{"formula": "TlYI4", "sg": "P-1, #2", "xc": "r²SCAN", "theoretical E_gap [eV]": 3.28}